alpha-Al2O3 (space group R-3c), Au on Al's site, net spin 1 μB at charge +1 and 2 μB at charge 0 by r²SCAN (remark: such values missed their lab check) => PL FWHM (0 K, electron capture, initial charge +1) 0.73 eV